Computed values

rev-vdW-DF2//r²SCAN+rVV10 predicts that the reaction AsH3(g) → AsH2* + H* (dissociative adsorption; AsH2 goes to the In atom and H to the P atom) at two top atoms that face each other across a trough (bare In and bare P) on clean InP(110) (1.47 nm² cell) (remark: r2SCAN+rVV10 missed its lab check on barriers) has an activation energy E<sub>a</sub> measured from the adsorbed state of 0.27 eV, a transition-state energy relative to the separated reactants of -0.26 eV and a ΔE‡_rev of 0.40 eV.
ωB97M-V//r²SCAN+rVV10 predicts that the reaction O-H* + CoCp(CO)2 → O-Co(CO)2* + CpH (first ligand exchange) on α-Al<sub>2</sub>O<sub>3</sub>(0001), hydroxylated, 15.3 bridging OH groups/nm² (in-plane supercell area 1.37 nm²) (remark: r2SCAN+rVV10 missed its lab check on barriers) has an E<sub>a</sub> from the adsorbed state of 3.00 eV, a transition-state energy relative to the separated reactants of 2.16 eV and a reverse barrier from the adsorbed products of 0.35 eV.
RPBE//r²SCAN+rVV10 predicts that the etch step (*N)2SiF2 + FNO(g) → (*N)SiF3 + *N(NO) (FNO breaking the Si-N back bond; once the site has reacted with 1 HF; the site also has a dative bond to *NH2) on β-Si<sub>3</sub>N<sub>4</sub>(0001) at surface densities of 6.0 F nm⁻² and 6.0 NH nm⁻² (A<sub>cell</sub> = 1.50 nm²) (remark: r2SCAN+rVV10 missed its lab check on barriers; a lower path may exist) has an E<sub>a</sub> (from the adsorbed state) of 1.21 eV, a transition-state energy relative to the separated reactants of 1.23 eV, a ΔE‡_rev of -0.07 eV and an overall activation barrier ΔE‡ (largest uphill difference between any state and a subsequent one) of 1.30 eV.
rev-vdW-DF2//r²SCAN+rVV10 gives the etch step (*Ge)2(*GeH)Ge(SH) + HF(g) → (*Ge)(*GeH)GeF(SH) + *GeH (HF breaking the Ge-Ge back bond) on Ge(100)-(2×1) with one SH and one H on each dimer, all SH on the same side of the dimer row (one Ge atom whose starting neighbours are S at 2.26, Ge at 2.45, Ge at 2.46 and Ge at 2.50 Å, A = 1.28 nm²) (remark: r2SCAN+rVV10 missed its lab check on barriers; a lower path may exist) an E<sub>a</sub> from the adsorbed state of 1.80 eV, a transition-state energy relative to the separated reactants of 1.35 eV and a backward reaction barrier of 0.92 eV.
r²SCAN+rVV10 gives the reaction WF6 → WF5* + F* (dissociative adsorption) on bare Co(0001) (0.84 nm² cell) (remark: this method missed its lab check on barriers; a higher saddle may lie on the way; the saddle covers only a later part of the step) an activation barrier from the start of the path of 0.10 eV, a transition-state energy relative to the separated reactants of -0.73 eV and an E<sub>a</sub>,overall (largest energy increase from any state to a later one) of 0.10 eV.
RPBE//r²SCAN+rVV10 gives the reaction MoCl5 → MoCl4* + Cl* (dissociative adsorption) on clean Ir(111) (in-plane supercell area 1.02 nm²) (remark: r2SCAN+rVV10 missed its lab check on barriers) an E<sub>a</sub> from the adsorbed state of 0.15 eV, a transition-state energy relative to the separated reactants of -1.11 eV and a backward reaction barrier of 0.26 eV.
HSE06-D3(BJ)//r²SCAN+rVV10 with a CCSD(T) cluster correction gives the reaction CH4(g) + H* → CH3* + H2(g) (exchange with a surface group; the two bonds swap partners) at a surface Si atom on H-terminated 4H-SiC(11-20) (A<sub>cell</sub> = 1.07 nm²) (remark: not checked against measurements) an activation energy E<sub>a</sub> measured from the adsorbed state of 3.72 eV, a transition-state energy relative to the separated reactants of 3.57 eV, a reverse barrier from the adsorbed products of 3.35 eV and an overall energy barrier including desorption (largest rise from any state to a subsequent one) of 3.72 eV.
r²SCAN+rVV10 predicts that the reaction Zr-O + NH3 → Zr-NH2 + H-O of one molecule with one Zr-O bond in Zr<sub>2</sub>Al<sub>2</sub>O<sub>7</sub> (amorphous) (bond with min. E<sub>TS</sub> among those tested) (remark: barely checked against measurements; a learned potential made the glass; probably about 0.2 eV too low, to judge by coupled cluster on molecules; the search is unsure in glasses with a metal; the attacked bond doesn't fully break) has an activation energy relative to the molecule's lowest-energy state next to the bond of 1.27 eV.
rev-vdW-DF2//r²SCAN+rVV10 gives the reaction BH3 → BH2* + H* (dissociative adsorption) on bare Rh(111) (0.99 nm² cell) (remark: r2SCAN+rVV10 missed its lab check on barriers; a higher saddle may lie on the way; a lower path may exist; its electronic state is in doubt; other bonds change too; r2SCAN+rVV10's magnetism here may be an artefact; the saddle covers only a later part of the step) an E<sub>a</sub> from the adsorbed state of 0.06 eV and a transition-state energy relative to the separated reactants of -2.57 eV.
rev-vdW-DF2//r²SCAN+rVV10 gives the reaction O-Mn(C5H5)* + H2O + H2O → O-Mn(OH)* + CpH + H2O (co-reactant's ligand exchange; following O-H* + MnCp2 → O-Mn(C5H5)* + CpH; the grafted Mn is bonded to one O and one OH of the surface) on hydroxylated α-cristobalite SiO<sub>2</sub>(101) with 4.9 single silanols per nm² (in-plane supercell area 1.63 nm²) (remark: r2SCAN+rVV10 missed its lab check on barriers; a higher saddle may lie on the way; a second program differs on some of this step's energies; the reference surface isn't in its lowest form; the reference surface relaxed to a lower form) an E<sub>a</sub> from the adsorbed state of 1.13 eV, a transition-state energy relative to the separated reactants of -0.43 eV, a reverse barrier from the adsorbed products of 0.61 eV and an overall energy barrier including desorption (largest rise from any state to a later one) of 1.63 eV.
RPBE//r²SCAN+rVV10 gives the etch step FNO(g) → F (held as an anion, near the surface but with no covalent bond to it) + NO (near the surface, with no covalent bond to it), with none of the surface's bonds parted, where the NO is held as a cation (the first reaction of FNO near the Si-Si back bond of (*Si)2(*SiCl)SiCl) on Si(100)-(2×1), with one Cl on each dimer atom (1.18 nm² cell) (remark: r2SCAN+rVV10 missed its lab check on barriers; a lower path may exist; another bond may react more easily; the saddle may be that of another motion) an E<sub>a</sub> (from the adsorbed state) of 0.01 eV, a transition-state energy relative to the separated reactants of 0.61 eV, a ΔE‡_rev of 0.05 eV and an overall activation barrier ΔE‡ (largest uphill difference between any state and a subsequent one) of 0.61 eV.
HSE06-D3(BJ)//r²SCAN+rVV10 predicts that the reaction SiH2Cl2(g) + NH2* → NH(SiH2Cl)* + HCl(g) (exchange with a surface group; the two bonds swap partners) at a surface Al atom on otherwise clean AlN(10-10) (a neighbouring N bears H, 1.23 nm² cell) (remark: not checked against measurements; no saddle was found; the reference surface relaxed to a lower form; the surface rearranged as it relaxed) has an activation energy E<sub>a</sub> measured from the adsorbed state of 3.31 eV.
HSE06-D3(BJ)//r²SCAN+rVV10 gives the etch step (*Ge)GeH3 + *Ge-H → *Ge + *Ge + GeH4(g) (GeH4 leaving, with a neighbour's H; once the site has reacted with 2 H2) on Si<sub>0.5</sub>Ge<sub>0.5</sub>(100)-(2×1):H (one H per dimer atom) (A<sub>cell</sub> = 1.22 nm²) (remark: r2SCAN+rVV10 missed its lab check on barriers; one random arrangement of the alloy) an activation energy of 1.74 eV.
RPBE//r²SCAN+rVV10 predicts that the etch step *Ta + *Br → TaBr(g) (the Ta is an adatom, and takes Br from the terrace) on Ta(110) with 0.8 Br per nm² on its terrace (1.23 nm² cell) (remark: not checked against measurements; a higher saddle may lie on the way; its electronic state is in doubt) has an activation energy of 0.41 eV.
RPBE//r²SCAN+rVV10 gives the etch step (*P)2(*PH)GaCl → the surface without it + GaCl(g) (GaCl leaving; once the site has reacted with 1 HCl) on clean (110) surface of GaP (1.25 nm² slab cell) (remark: not checked against measurements; a spin crossing wasn't calculated; a structure isn't fully relaxed; it's only for a move to another site; its electronic state is in doubt; the saddle may be that of another motion) an activation energy of 2.63 eV and a reverse barrier from the adsorbed products of 1.26 eV.
RPBE//r²SCAN+rVV10 gives the etch step *RuF4 + *F → RuF5(g) (the Ru is an adatom, and takes F from the terrace) on Ru(10-10) with 4.4 F per nm² on its terrace (0.92 nm² cell) (remark: not checked against measurements; its electronic state is in doubt; other bonds change too; r2SCAN+rVV10's magnetism here may be an artefact) an activation energy of 0.90 eV and a reverse barrier from the adsorbed products of 0.72 eV.
ωB97M-V//r²SCAN+rVV10 predicts that the reaction O-H* + Ti(OiPr)4 → O-Ti(OiPr)3* + iPrOH (first ligand exchange) on β-phase Ga<sub>2</sub>O<sub>3</sub>(010) surface after hydroxylation, with areal densities of 5.8 nm⁻² for terminal OH and 5.8 nm⁻² for bridging OH (in-plane supercell area 1.37 nm²) (remark: r2SCAN+rVV10 missed its lab check on barriers; crowded by its periodic images) has an E<sub>a</sub> from the adsorbed state of 0.21 eV, a transition-state energy relative to the separated reactants of -1.74 eV and a reverse barrier from the adsorbed products of 0.21 eV.
HSE06-D3(BJ)//r²SCAN+rVV10 gives the etch step *OH + *OH → *O + H2O(g) (H2O forming from OH and a neighbouring OH; once the site has reacted with 2 HF) on bare hexagonal La2O3(0001) (1.20 nm² cell) (remark: not checked against measurements; a higher saddle may lie on the way; other bonds change too; the initial surface may have a lower form; the saddle covers only a later part of the step) an activation energy of 0.76 eV and an overall energy barrier (largest increase from any state to a subsequent one, including desorption) of 1.28 eV.
r²SCAN+rVV10 gives the etch step (*NH)(*O)SiF2 + HF(g) + HF(g) → (*NH)SiF3 + *OH + HF(g) (HF breaking the Si-O back bond, with a second HF as the proton's relay; once the site has reacted with 1 HF) on amorphous Si2N2O with 1.7 NH2, 3.4 OH and 3.4 NH per nm² (at the Si that starts bonded to F at 1.58, F at 1.60, O at 1.62 and N at 1.68 Å, whose 1.62 Å bond breaks, 1.18 nm² cell) (remark: this method missed its lab check on barriers; a higher saddle may lie on the way; a proton is already shared or passed in the adsorbed state; its edge-sharing tetrahedra may be unusually reactive; one patch of a glass that a learned potential made; one site of one small amorphous model; the saddle covers only a later part of the step; the surface is metastable, as it has a lower form) an E<sub>a</sub> (from the adsorbed state) of 1.95 eV.
HSE06-D3(BJ)//r²SCAN+rVV10 predicts that the reaction SiH3* + H* → SiH4(g) (recombinative desorption) at an adatom and the nearest rest atom (N-SiH3 and In-H) on otherwise H-covered InN(0001)-2×2 with N adatoms (1.30 nm² cell) (remark: r2SCAN+rVV10 missed its lab check on barriers; the reference surface relaxed to a lower form) has an activation energy of 2.95 eV and a reverse barrier from the adsorbed products of -0.01 eV.
rev-vdW-DF2//r²SCAN+rVV10 predicts that the reaction AsH2* + H* → AsH* + H2(g) (elimination from an adsorbed fragment; the group's H leaves with the other site's H) at two bonded surface atoms (Ga-AsH2 and Sb-H) on otherwise uncovered (110) surface of GaSb (in-plane supercell area 1.58 nm²) (remark: not checked against measurements) has an activation energy of 1.15 eV.
rev-vdW-DF2//r²SCAN+rVV10 predicts that the reaction (O)2Ti(NMe2)2* + H2O → (O)2Ti(NMe2)(OH)* + HNMe2 (co-reactant's ligand exchange; following O-H* + Ti(NMe2)4 → O-Ti(NMe2)3* + HNMe2 and then O-H* + O-Ti(NMe2)3* → (O)2Ti(NMe2)2* + HNMe2; the grafted Ti is bonded to two O of the surface) on hydroxylated anatase TiO<sub>2</sub>(001) with 4.7×10¹⁴ cm⁻² terminal OH groups (in-plane supercell area 1.28 nm²) (remark: r2SCAN+rVV10 missed its lab check on barriers; other bonds change too; the starting fragment isn't quite the equation's) has a forward activation energy, maximum minimum-to-transition-state rise of 0.78 eV.
PBE0-D3(BJ) on r²SCAN+rVV10 geometries predicts that the reaction Si-F + H2S → Si-SH + HF of one molecule with one Si-F bond in fluorosilicate glass (SiOF) with 7% F (modelled as Si36F8O68) (at the bond with the lowest transition state found) (remark: barely checked against measurements; the glass is a bond-switching model; probably about 0.2 eV too low, to judge by coupled cluster on molecules) has an activation energy relative to the molecule's lowest-energy state next to the bond of 1.94 eV.
r²SCAN+rVV10 gives the reaction SiMe3(NMe2) → SiMe3* + NMe2* (dissociative adsorption) on clean Ni(111) (in-plane supercell area 0.83 nm²) (remark: this method missed its lab check on barriers; a lower path may exist; other bonds change too; the saddle covers only part of the step; the saddle may be that of another motion) an E<sub>a</sub> from the adsorbed state of 0.97 eV, a transition-state energy relative to the separated reactants of -0.21 eV, a backward reaction barrier of 1.04 eV and an E<sub>a</sub>,overall (largest energy increase from any state to a later one) of 0.97 eV.